Pca21 Hf₀.₅Zr₀.₅O₂ with Se replacing 1.56% of the anions (unstressed, one Hf₁₆Zr₁₆O₆₃Se SQS, uniform polarization inversion, SA-type oxygen displacement across the cation planes, Pbcm structure on the path) was studied in r²SCAN (remark: not checked against measurements), where its transition-state energy for polarization switching, relative to the initial polar state equals 139.3 meV per formula unit, its ΔE(reversed − initial), same dopant site occupancy equals 1.6 meV per formula unit and its c-axis spontaneous polarization, half the polarization change on switching equals 67.0 μC/cm2.
wurtzite-type GaN with zinc substituted on 8.33% and titanium on 8.33% of the cation sites ((0001) film under -2% biaxial strain, one quasirandom Ga₄₀Zn₄Ti₄N₄₈ supercell, lowest of the unconstrained polarization-reversal paths found, 48 f.u. reversed) was studied in r2SCAN+rVV10 (remark: not checked against measurements), where its transition-state energy for polarization switching, relative to the initial polar state equals 116.3 meV per formula unit.
wurtzite-type AlN with magnesium substituted on 8.33% and hafnium on 8.33% of the cation sites ((0001) film under +1% biaxial strain, one quasirandom Al₄₀Mg₄Hf₄N₄₈ supercell, lowest of the unconstrained polarization-reversal paths found, 48 f.u. reversed) was studied in GGA-PBEsol (remark: not checked against measurements), where its transition-state energy for polarization switching, relative to the initial polar state equals 74.2 meV per formula unit.
wurtzite AlN with Hf on 6.25% of the cation sites and compensating vacancies on 2.08% of the cation sites ((0001) film at -1% biaxial strain, one quasi-random Al44Hf3N48 cell, lowest unconstrained path found for polarization reversal in 48 formula units) was studied in GGA-PBEsol (remark: not checked against measurements), where its transition-state energy for polarization switching, relative to the initial polar state equals 82.0 meV per formula unit.
wz-ZnO with a cation-site Be concentration of 8.33% ((0001) film under -3% biaxial strain, one quasirandom Zn₄₄Be₄O₄₈ supercell, lowest of the unconstrained polarization-reversal paths found, 48 f.u. reversed) was studied in HSE06 on r2SCAN+rVV10 geometries (remark: not checked against measurements), where its transition-state energy for polarization switching, relative to the initial polar state equals 62.0 meV per formula unit.
polar orthorhombic (Pca21) HfO2 with Al on 6.25% of the cation sites and Ta on 6.25% of the cation sites ((001) film at 0% biaxial strain, one quasi-random Hf28Al2Ta2O64 cell, lowest unconstrained path found for polarization reversal in 32 formula units) was studied in HSE06 on r2SCAN+rVV10 geometries (remark: not checked against measurements), where its transition-state energy for polarization switching, relative to the initial polar state equals 38.5 meV per formula unit.
Ca,Nb-codoped polar orthorhombic ZrO₂ (Pca2₁) with 6.25% Ca and 12.5% Nb on the cation sites (zero stress, single Zr₂₆Nb₄Ca₂O₆₄ SQS, lowest-energy unconstrained switching path found, 32 f.u. reversed) was studied in r2SCAN+rVV10 (remark: not checked against measurements), where its transition-state energy for polarization switching, relative to the initial polar state equals 19.8 meV per formula unit.
wurtzite-type AlN with boron substituted on 8.33% and gadolinium on 8.33% of the cation sites (no applied stress, one quasirandom Al₄₀B₄Gd₄N₄₈ supercell, single-domain homogeneous reversal by way of the h-BN-type structure) was studied in HSE06 on r2SCAN+rVV10 geometries (remark: not checked against measurements), where its transition-state energy for polarization switching, relative to the initial polar state equals 286.7 meV per formula unit.
Within LDA, wurtzite-type GaN with strontium substituted on 4.17% and tin on 4.17% of the cation sites (no applied stress, one quasirandom Ga₄₄Sr₂Sn₂N₄₈ supercell, single-domain homogeneous reversal by way of the h-BN-type structure) (remark: not checked against measurements) is found to have a transition-state energy for polarization switching, relative to the initial polar state of 448.1 meV per formula unit, a ΔE(reversed − initial), same dopant site occupancy of 3.7 meV per formula unit and a c-axis spontaneous polarization, half the polarization change on switching of 132.1 μC/cm2.
Within GGA-PBEsol, Sr,W-codoped polar orthorhombic HfO₂ (Pca2₁) with 3.12% Sr and 3.12% W on the cation sites (unstressed, a single quasi-random Hf₃₀SrWO₆₄ supercell, uniform P reversal in which polar and spacer layers trade places) (remark: not checked against measurements; another path to the same state is lower) is found to have a transition-state energy for polarization switching, relative to the initial polar state of 67.7 meV per formula unit.
Hf₀.₅Zr₀.₅O₂:Ca (Pca2₁, 6.25% cation-site substitution, 3.12% of O sites vacant for charge balance) ((111)-oriented film at -2% epitaxial strain, biaxial, one Hf₁₅Zr₁₅Ca₂O₆₂ special quasirandom structure, uniform switching in which polar layers become spacers and vice versa) was studied in r²SCAN (remark: not checked against measurements), where its transition-state energy for polarization switching, relative to the initial polar state equals 58.6 meV per formula unit, its ΔE(reversed − initial), same dopant site occupancy equals 51.9 meV per formula unit and its c-axis spontaneous polarization, half the polarization change on switching equals 46.9 μC/cm2.
Within r2SCAN+rVV10, Y,W-codoped polar orthorhombic Hf₀.₅Zr₀.₅O₂ (Pca2₁) with 12.5% Y and 6.25% W on the cation sites (0 GPa, one Hf₁₃Zr₁₃Y₄W₂O₆₄ quasirandom supercell, spatially uniform +P to −P switching, tetragonal pathway) (remark: not checked against measurements) is found to have a transition-state energy for polarization switching, relative to the initial polar state of 28.0 meV per formula unit, a ΔE(reversed − initial), same dopant site occupancy of 2.3 meV per formula unit and a c-axis spontaneous polarization, half the polarization change on switching of 49.3 μC/cm2.
Within HSE06 on r2SCAN+rVV10 geometries, HfO₂:Gd (Pca2₁, 6.25% cation-site substitution, 1.56% of O sites vacant for charge balance) (biaxially strained (0%) (111) film, single Hf₃₀Gd₂O₆₃ SQS, coherent polarization reversal, O-crossing path through Pbcm (cation planes traversed)) (remark: not checked against measurements) is found to have a transition-state energy for polarization switching, relative to the initial polar state of 185.8 meV per formula unit.
Within r²SCAN, wurtzite-type GaN with strontium substituted on 4.17% and hafnium on 4.17% of the cation sites (no applied stress, one quasirandom Ga₄₄Sr₂Hf₂N₄₈ supercell, single-domain homogeneous reversal by way of the h-BN-type structure) (remark: not checked against measurements) is found to have a transition-state energy for polarization switching, relative to the initial polar state of 436.0 meV per formula unit, a ΔE(reversed − initial), same dopant site occupancy of 6.4 meV per formula unit and a c-axis spontaneous polarization, half the polarization change on switching of 128.3 μC/cm2.
wz-ZnS with a cation-site Ca concentration of 33.3% (no applied stress, one quasirandom Zn₃₂Ca₁₆S₄₈ supercell, single-domain homogeneous reversal by way of the h-BN-type structure) was studied in r²SCAN (remark: not checked against measurements), where its transition-state energy for polarization switching, relative to the initial polar state equals 154.2 meV per formula unit, its ΔE(reversed − initial), same dopant site occupancy equals 2.0 meV per formula unit and its c-axis spontaneous polarization, half the polarization change on switching equals 49.3 μC/cm2.
Within HSE06 on r2SCAN+rVV10 geometries, O-deficient orthorhombic Pca2_1 HfO₂ with uncompensated vacancies on 3.12% of the O sites ((001) film at -2% biaxial strain (Hf₃₂O₆₂ cell), homogeneous reversal with exchange of polar and spacer layer roles) (remark: not checked against measurements) is found to have a transition-state energy for polarization switching, relative to the initial polar state of 74.5 meV per formula unit.
wurtzite AlN with Zn on 8.33% of the cation sites and Hf on 8.33% of the cation sites ((0001) film at -1% biaxial strain, one quasi-random Al40Zn4Hf4N48 cell, lowest unconstrained path found for polarization reversal in 48 formula units) was studied in r²SCAN (remark: not checked against measurements), where its transition-state energy for polarization switching, relative to the initial polar state equals 85.9 meV per formula unit.
Ca,Nb-codoped polar orthorhombic HfO₂ (Pca2₁) with 6.25% Ca and 12.5% Nb on the cation sites (0 GPa, one Hf₂₆Nb₄Ca₂O₆₄ quasirandom supercell, spatially uniform +P to −P switching, tetragonal pathway) was studied in r²SCAN (remark: not checked against measurements; the tetragonal structure is distorted), where its transition-state energy for polarization switching, relative to the initial polar state equals 56.8 meV per formula unit, its ΔE(reversed − initial), same dopant site occupancy equals -17.2 meV per formula unit and its c-axis spontaneous polarization, half the polarization change on switching equals 50.4 μC/cm2.
Within HSE06 on r2SCAN+rVV10 geometries, Sn-substituted Pca2₁ HfO₂, 6.25% of cation sites (ε = -2% (biaxial), (111) film, Hf₃₀Sn₂O₆₄ SQS supercell, uniform P reversal along the tetragonal-mediated path) (remark: not checked against measurements) is found to have a transition-state energy for polarization switching, relative to the initial polar state of 46.5 meV per formula unit.
Within HSE06 on r2SCAN+rVV10 geometries, Hf₀.₅Zr₀.₅O₂:Mg (Pca2₁, 6.25% cation-site substitution, 3.12% of O sites vacant for charge balance) ((111) film under +2% biaxial strain, one quasirandom Hf₁₅Zr₁₅Mg₂O₆₂ supercell, lowest of the unconstrained polarization-reversal paths found, 32 f.u. reversed) (remark: not checked against measurements) is found to have a transition-state energy for polarization switching, relative to the initial polar state of 14.3 meV per formula unit.
ZrO₂:Ho (Pca2₁, 6.25% cation-site substitution, 1.56% of O sites vacant for charge balance) (0 GPa, one Zr₃₀Ho₂O₆₃ quasirandom supercell, spatially uniform +P to −P switching, tetragonal pathway) was studied in GGA-PBEsol (remark: not checked against measurements), where its transition-state energy for polarization switching, relative to the initial polar state equals 30.4 meV per formula unit, its ΔE(reversed − initial), same dopant site occupancy equals 12.8 meV per formula unit and its c-axis spontaneous polarization, half the polarization change on switching equals 48.9 μC/cm2.
Within HSE06 on r2SCAN+rVV10 geometries, Hf₀.₅Zr₀.₅O₂:Y (Pca2₁, 12.5% cation-site substitution, 3.12% of O sites vacant for charge balance) ((001) film under +2% biaxial strain, one quasirandom Hf₁₄Zr₁₄Y₄O₆₂ supercell, lowest of the unconstrained polarization-reversal paths found, 32 f.u. reversed) (remark: not checked against measurements) is found to have a transition-state energy for polarization switching, relative to the initial polar state of 28.0 meV per formula unit.
Within GGA-PBEsol, Zn,Mo-codoped polar orthorhombic ZrO₂ (Pca2₁) with 3.12% Zn and 3.12% Mo on the cation sites (unstressed, one Zr₃₀ZnMoO₆₄ SQS, uniform polarization inversion, SA-type oxygen displacement across the cation planes, Pbcm structure on the path) (remark: not checked against measurements) is found to have a transition-state energy for polarization switching, relative to the initial polar state of 128.2 meV per formula unit, a ΔE(reversed − initial), same dopant site occupancy of -0.7 meV per formula unit and a c-axis spontaneous polarization, half the polarization change on switching of 68.1 μC/cm2.
polar orthorhombic (Pca21) ZrO2 ((101) film at -2% biaxial strain, lowest unconstrained path found for polarization reversal in 32 formula units) was studied in r²SCAN (remark: not checked against measurements), where its transition-state energy for polarization switching, relative to the initial polar state equals 45.7 meV per formula unit.